DFT results

| compound | symmetry | system | functional | remark | result | measured |
|---|---|---|---|---|---|---|
| orthorhombic Nb3B4 | Immm | (0 1 0) face, d_slab = 6.6 Å | r2SCAN+rVV10 | - | calculated band gap 0.0 eV | bulk Nb3B4 (Immm): band gap 0 eV (metallic, no gap) |
| FePd5 | - | (010) surface slab, around 11 angstroms thick, outermost palladium swapped out for platinum | WC | - | spin polarization ratio near the Fermi energy -17.10 %; largest single-site spin moment (m_max) 3.274 μB | - |
| SrVZnF6 | P312 | (11-20) surface, 8.1 Å film | DFT-r2SCAN | - | surface energy per unit area 0.7 J m⁻² | - |
| hexagonal FrZnAs | P-6m2 | - | DFT-PBEsol | - | bulk elastic modulus 33 GPa | - |
| beta1-K2UF6 | - | (10-10) face, d_slab = 11.3 Å | DFT-r2SCAN | - | largest single-site spin moment (m_max) 1.663 μB | - |
| triclinic ordered Ge0.6875Si0.3125 | P1 | carbon-on-germanium substitution (C_Ge) (site 1 of 11), substitution level 1/44 | DFT-HSE06 | doubtful: the cell isn't fully relaxed | calculated largest E_g near the Fermi energy 0.959 eV; calculated HOMO-LUMO gap 0.959 eV | - |
| tetragonal NiNbO4 | I41md | (1 1 0) face, d_slab = 9.3 Å | DFT-PBEsol | - | electron affinity 6.7 eV | - |
| monoclinic SrSnS2 | P21/m | (1 0 0) face, d_slab = 4.2 Å | HISS | - | calculated minimum direct band gap 3.017 eV | - |
| orthorhombic Hf3Mo2Pd | Cmmm | neutral molybdenum antisite on the palladium site (Mo_Pd), 24-atom supercell | DFT-r2SCAN | - | DOS near E_F (about ±0.4 eV) 1.054 states/eV per atom | - |
| orthorhombic ordered Sn0.125Ge0.25Si0.625 | Amm2 | lead-on-tin substitution (Pb_Sn), substitution level 1/4 | DFT (LDA) | doubtful: it includes the strain energy of another functional's geometry | substitutional energy 0.7 eV | - |
| tetragonal YZrBi | P4/nmm | (1 0 0) face, d_slab = 8.6 Å | MACE-MPA-0 (machine-learned potential) | - | surface energy per unit area 1.1 J m⁻² | - |
| hexagonal Ti2Mn3Si | P63/mmc | - | PET-OMat-S (machine-learned potential) | - | formation energy -0.5 eV per atom | - |
| orthorhombic Fe4Co | Fmmm | (0 0 1) face, d_slab = 9.9 Å | DFT-HSE06 | - | workfunction 4.9 eV | - |
| monoclinic Pt4AuSn | P21/m | (0 0 1) face, d_slab = 6.9 Å | DFT-r2SCAN | - | mean nearest-neighbor separation 2.768 Å; extent of the slab's atomic coordinates along the surface normal 5.112 Å; minimum interatomic distance 2.722 Å | - |
| L12 PtCu3 | - | manganese-on-platinum substitution (Mn_Pt), substitution level 1/8 | PET-OMat-S (machine-learned potential) | - | substitutional energy 0.8 eV | - |
| tetragonal SrZnIn2Sn | I4mm | (1 0 0) face, d_slab = 9.5 Å | r2SCAN+D3(BJ) | - | DOS near E_F (about ±0.2 eV) 0.451 states/eV per atom | - |